First-principles data

A neutral Y_Sn center (12-fold site) in Y2Sn3Sb (I4_1/amd) (24-site supercell) was studied in HSE12s, where its density of states within about 0.4 eV of the Fermi level equals 0.387 states/eV per atom.
An Y_Sn center in Cu3Sn (P6_3/mmc) (site fraction 1/6) was studied in mBEEF, where its density of states within about 0.4 eV of the Fermi level equals 0.285 states/eV per atom.
A neutral V_Sr center (site 2 of 4) in Sr10Bi4O3 (I4/mmm) (34-site supercell) was studied in HSE06 (remark: doubtful), where its density of states within about 0.4 eV of the Fermi level equals 0.264 states/eV per atom.
Within BLYP, TaRhCu2 (I-4m2) is found to have a density of states within about 0.4 eV of the Fermi level of 0.590 states/eV per atom.
Within HSE06+D3(BJ), Pt5Se9Te (Cm) is found to have a density of states within about 0.4 eV of the Fermi level of 0.180 states/eV per atom.
antiperovskite MgCo3C was studied in rev-vdW-DF2, where its density of states within about 0.4 eV of the Fermi level equals 0.908 states/eV per atom, its spin polarisation near the Fermi level equals -26.23 % and its largest spin moment on one atom equals 0.379 μB.
Within r2SCAN, a neutral Sn interstitial in Cu6SnO8 (Fm-3m) (30-atom cell) is found to have a density of states within about 0.4 eV of the Fermi level of 0.473 states/eV per atom.
Within optPBE-vdW, a neutral V_Mg center (next to 5 Al, 5 Mg and 2 Sr) in SrMg7Al5 (Cm) (26-site supercell) is found to have a density of states within about 0.4 eV of the Fermi level of 0.418 states/eV per atom.
Within HSE06+D3(BJ), a neutral Ta_i center in TaBSe (R-3m) (24-site supercell) is found to have a density of states within about 0.4 eV of the Fermi level of 0.358 states/eV per atom.
La substituting for Sr in SrCuP (P-6m2) (1 in 8) was studied in PBEsol, where its density of states within about 0.4 eV of the Fermi level equals 0.311 states/eV per atom.
Within LDA, WMo2Al (Fm-3m) is found to have a density of states within about 0.4 eV of the Fermi level of 0.863 states/eV per atom.
Within HISS, Cr (Im-3m) is found to have a density of states within about 0.4 eV of the Fermi level of 0.362 states/eV per atom.
Within HSE06, an Al_In center in Y6FeIn2 (P-62m) (site fraction 1/6) is found to have a density of states within about 0.4 eV of the Fermi level of 0.648 states/eV per atom, a spin polarisation near the Fermi level of 16.65 %, a net spin moment of the cell of 3.033 μB and a largest spin moment on one atom of 2.939 μB.
A neutral Ti vacancy in TiV2Sn (P42/mmc) (32-atom cell) was studied in r2SCAN+D3(BJ)+SOC, where its density of states within about 0.4 eV of the Fermi level equals 1.196 states/eV per atom.
A neutral Sb-on-Pt antisite (next to 11 Pt and 1 Sb) in Pt8Sb (I4/mmm) (27-atom cell) was studied in r2SCAN+rVV10+SOC, where its density of states within about 0.4 eV of the Fermi level equals 0.745 states/eV per atom.
A neutral V_Ga center in Mg5Ga4Al4 (P-1) (26-site supercell) was studied in optB88-vdW, where its density of states within about 0.4 eV of the Fermi level equals 0.410 states/eV per atom.
An As_Ge center in TaNbGe (Pnma) (site fraction 1/8) was studied in HSE06, where its density of states within about 0.4 eV of the Fermi level equals 0.321 states/eV per atom.
Within r2SCAN, Zr substituting for Ti (13-fold site) in Ti4MnAu3 (P4/mmm) (25% Zr) is found to have a density of states within about 0.4 eV of the Fermi level of 0.766 states/eV per atom, a spin polarisation near the Fermi level of 10.39 %, a net spin moment of the cell of 1.999 μB and a largest spin moment on one atom of 0.882 μB.
Within PBEsol, Sr2IrCu3Ga4 (P-4m2) is found to have a density of states within about 0.4 eV of the Fermi level of 0.481 states/eV per atom.
A neutral C_i center in Ca3Ga4Al2 (C2/m) (27-site supercell) was studied in HSE06, where its density of states within about 0.4 eV of the Fermi level equals 0.296 states/eV per atom.
Mg substituting for Sc in ScZn2 (P-62m) (1 in 9) was studied in PBEsol, where its density of states within about 0.4 eV of the Fermi level equals 0.516 states/eV per atom.
A neutral V_C center (site 1 of 2) in Hf5Ga2C3 (C2/m) (30-site supercell) was studied in PBEsol, where its density of states within about 0.4 eV of the Fermi level equals 0.347 states/eV per atom.
A N_O center in CmO2 (Fm-3m) (site fraction 1/16) was studied in r2SCAN (remark: doubtful), where its density of states within about 0.4 eV of the Fermi level equals 0.545 states/eV per atom and its spin polarisation near the Fermi level equals 100 %.
Within WC, a neutral Vac_Ta center in TaNb3VN5 (Amm2) (50-site supercell) is found to have a density of states within about 0.4 eV of the Fermi level of 0.237 states/eV per atom, a spin polarisation near the Fermi level of 1.93 %, a net spin moment of the cell of 0.678 μB and a largest spin moment on one atom of 0.315 μB.
Within MVS, a neutral Ta vacancy (next to 10 Co, 3 Ni and 3 Ta) in Ta2MoCo8Ni (P3m1) (36-atom cell) is found to have a density of states within about 0.4 eV of the Fermi level of 1.113 states/eV per atom, a spin polarisation near the Fermi level of -42.61 %, a net spin moment of the cell of 43.64 μB and a largest spin moment on one atom of 2.148 μB.
Within revTPSS, a neutral V_Pt center in YPtPdIn (P-3m1) (32-site supercell) is found to have a density of states within about 0.4 eV of the Fermi level of 0.541 states/eV per atom.
CaCu2Bi2O4Se2 (I4/mmm) was studied in r2SCAN, where its density of states within about 0.4 eV of the Fermi level equals 0.500 states/eV per atom.
SrAg3Ga2 (P6/mmm) was studied in TM, where its density of states within about 0.4 eV of the Fermi level equals 0.458 states/eV per atom.
VSnS3Se (Ima2) was studied in TM, where its density of states within about 0.4 eV of the Fermi level equals 0.475 states/eV per atom, its spin polarisation near the Fermi level equals 65.80 % and its largest spin moment on one atom equals 1.142 μB.
Within WC, Heusler MnCo2Sn is found to have a density of states within about 0.4 eV of the Fermi level of 0.434 states/eV per atom, a spin polarisation near the Fermi level of 48.39 % and a largest spin moment on one atom of 3.146 μB. In the lab, MnCo2Sn (Fm-3m) shows an ordered moment of 3.6 μB (L2_1, for Mn).
A neutral V_W center in TiNbWN3 (P-6) (36-site supercell) was studied in MVS (remark: doubtful: the average over energy may be far from the value at the Fermi level itself, and can even change the other way), where its density of states within about 0.4 eV of the Fermi level equals 0.156 states/eV per atom.
Within AM05, a neutral Zr_Cu center in ZrNi4Cu (F-43m) (24-site supercell) is found to have a density of states within about 0.4 eV of the Fermi level of 0.692 states/eV per atom.